First-principles data

[PBEsol] TiNbCo4 (F-43m): density of states within about 0.4 eV of the Fermi energy = 1.408 states/eV per atom
[LDA] iridium ditelluride (IrTe2) (C2/m, monoclinic), Al-on-Ir substitution (Al_Ir), doped with 25% aluminum and biaxially strained by +0.75% in the (11-20) plane: density of states within about 0.4 eV of the Fermi energy = 0.521 states/eV per atom
[PBEsol] ordered Zr0.5Ti0.5Si2 (F222, orthorhombic), As-on-Si substitution (As_Si) (next to 9 Si, 2 Ti and 3 Zr), 25% As substitution: density of states within about 0.4 eV of the Fermi energy = 0.331 states/eV per atom
[PBE] Ni2CoB3 (Amm2, orthorhombic), neutral B monovacancy (V_B) (site 1 of 4), simulation box of 36 atoms: density of states within about 0.4 eV of the Fermi energy = 0.456 states/eV per atom
[LDA] CrMo2WN4 (P-3m1, trigonal): density of states within about 0.4 eV of the Fermi energy = 0.480 states/eV per atom
[PBEsol] IrTi3Si4 (Pm, monoclinic), Al-on-Si substitution (Al_Si) (site 1 of 4), on 1 of 16 sublattice sites: density of states within about 0.4 eV of the Fermi energy = 0.558 states/eV per atom
[PBE] VNbN2 (Pmm2, orthorhombic), neutral vanadium-on-Nb antisite defect, simulation box of 32 atoms: density of states within about 0.4 eV of the Fermi energy = 0.194 states/eV per atom
[r2SCAN] WMoSi4 (P21/m), Bi substituting for Si (next to 3 Mo, 5 Si and 2 W), 6.25% Bi: density of states within about 0.4 eV of the Fermi energy = 0.151 states/eV per atom
[LDA] Ni3CoSi8 (Cmmm, orthorhombic), neutral Si monovacancy (V_Si) (next to 2 Co, 2 Ni and 6 Si), simulation box of 24 atoms: density of states within about 0.4 eV of the Fermi energy = 0.270 states/eV per atom
[PBE] ZrTiH2 (Pmmm), neutral C interstitial, 32-atom cell: density of states within about 0.4 eV of the Fermi energy = 0.528 states/eV per atom
[r2SCAN] Nb2CAl (R-3m, rhombohedral), P-on-C substitution (P_C), on 1 of 7 sublattice sites: density of states within about 0.4 eV of the Fermi energy = 0.584 states/eV per atom
[LDA] SnPtTe4 (P2/m): density of states within about 0.4 eV of the Fermi energy = 0.409 states/eV per atom
[revPBE] germanium (Ge), substitutional In dopant (In_Ge), on 1 of 32 sublattice sites: density of states within about 0.4 eV of the Fermi energy = 0.110 states/eV per atom
[PBEsol] RuMoN2 (P63/mmc, hexagonal), neutral Mo monovacancy (V_Mo), simulation box of 32 atoms: density of states within about 0.4 eV of the Fermi energy = 0.700 states/eV per atom
[LDA] Al4Ru3Ni (Im-3m, cubic), Co-on-Ni substitution (Co_Ni), on 1 of 4 sublattice sites (remark: doubtful): density of states within about 0.4 eV of the Fermi energy = 0.571 states/eV per atom
[PBEsol] MoN (P63/mmc), neutral C interstitial, 32-atom cell: density of states within about 0.4 eV of the Fermi energy = 0.362 states/eV per atom
[LDA] Pb2SnCd3Au9 (R3, rhombohedral): density of states within about 0.4 eV of the Fermi energy = 0.304 states/eV per atom
[LDA] Al3Co3Ti2 (P-4m2, tetragonal), neutral Ti monovacancy (V_Ti) (next to 8 Al and 4 Co), simulation box of 32 atoms: density of states within about 0.4 eV of the Fermi energy = 0.930 states/eV per atom
[PBEsol] Ru3PbO8 (C2/m, monoclinic), Fe-on-Ru substitution (Fe_Ru) (site 2 of 2), on 1 of 6 sublattice sites: density of states within about 0.4 eV of the Fermi energy = 0.589 states/eV per atom, degree of spin polarisation around E_F = -5.14 %, total spin magnetic moment of the cell = 0.515 μ_B, largest on-site spin moment = 1.487 μ_B
[PBE] TaW2 (P-3m1, trigonal), Nb-on-Ta substitution (Nb_Ta), on 1 of 9 sublattice sites: density of states within about 0.4 eV of the Fermi energy = 0.470 states/eV per atom
[LDA] Ti3Cr3Al2C4 (P3m1): density of states within about 0.4 eV of the Fermi energy = 0.703 states/eV per atom, degree of spin polarisation around E_F = 19.46 %, largest on-site spin moment = 1.075 μ_B
[BLYP] ordered Sn0.125Ge0.625Si0.25 (P3m1, trigonal), neutral Ge monovacancy (V_Ge) (next to 3 Si and 1 Sn), simulation box of 32 atoms: density of states within about 0.4 eV of the Fermi energy = 0.238 states/eV per atom
[PBE] α-zirconium monosilicide (Pnma, orthorhombic), -1.6% biaxial strain in the (001) plane: density of states within about 0.4 eV of the Fermi energy = 0.295 states/eV per atom
[r2SCAN] SnSi5Ge5C (Pm, monoclinic), Sb-on-Si substitution (Sb_Si) (site 1 of 5), on 1 of 10 sublattice sites: density of states within about 0.4 eV of the Fermi energy = 0.112 states/eV per atom
[r2SCAN] hcp aluminium, substitutional In dopant (In_Al), 2.08% In substitution (remark: doubtful): density of states within about 0.4 eV of the Fermi energy = 0.345 states/eV per atom
[rSCAN] ordered Si0.25Ge1.75Mo (Pm, monoclinic), Al-on-Ge substitution (Al_Ge) (site 6 of 7), 14.3% Al substitution: density of states within about 0.4 eV of the Fermi energy = 0.272 states/eV per atom
[PBE] Nb4C2PS (P-6m2, hexagonal), neutral S-on-P antisite defect (S_P), biaxially strained by +2.4% in the (0001) plane, cell of 32 atoms: density of states within about 0.4 eV of the Fermi energy = 0.401 states/eV per atom
[LDA] zirconium sulfocarbide MAX phase, N-on-S substitution (N_S), 12.5% N substitution (remark: doubtful: the average over energy may be far from the value at the Fermi level itself, and can even change the other way): density of states within about 0.4 eV of the Fermi energy = 0.221 states/eV per atom
[r2SCAN] NiPdSi (P31m, trigonal): density of states within about 0.4 eV of the Fermi energy = 0.229 states/eV per atom
[PBEsol] Ga3NAs2 (P3m1, trigonal): density of states within about 0.4 eV of the Fermi energy = 0.099 states/eV per atom
[PBEsol] Cr5P4I4 (P3m1, trigonal), Br-on-I substitution (Br_I) (3-fold site), on 1 of 8 sublattice sites: density of states within about 0.4 eV of the Fermi energy = 0.337 states/eV per atom, degree of spin polarisation around E_F = 30.21 %, total spin magnetic moment of the cell = 25.07 μ_B, largest on-site spin moment = 2.488 μ_B
[LDA] Al4Ni3Co (Im-3m, cubic): density of states within about 0.4 eV of the Fermi energy = 0.544 states/eV per atom, largest on-site spin moment = 0.000 μ_B